Simulation summary

At the optPBE-vdW level, Sn₂PtWS₃Se₅ [Pm] shows a density of states within about 0.4 eV of the Fermi level of 0.326 states/eV per atom.

At the DFT (PBEsol) level, Pd₆In₃Hf₂Ga [Cmmm] shows a longitudinal speed of sound in a polycrystal of 4.136 km/s, a transverse speed of sound in a polycrystal of 1.846 km/s and an elastic Debye temperature of 241.3 K.

According to DFT (PBEsol), LaRhH₆ [R-3m] has an elastic constant C13 of 39.93 GPa, an elastic constant C33 of 108.7 GPa, an elastic constant C44 of 44.31 GPa, a Poisson's ratio (Hill average) of 0.227, a longitudinal speed of sound in a polycrystal of 4.821 km/s and a transverse speed of sound in a polycrystal of 2.864 km/s.

According to DFT (PBEsol), Ga₂AlPN₂ [P3m1] has a density of states within about 0.2 eV of the Fermi level of 0.075 states/eV per atom, a shear modulus (Hill average) of 63.31 GPa, a Young's modulus (Hill average) of 163.2 GPa, an elastic constant C11 of 213.7 GPa, an elastic constant C12 of 82.82 GPa and an elastic constant C13 of 70.88 GPa.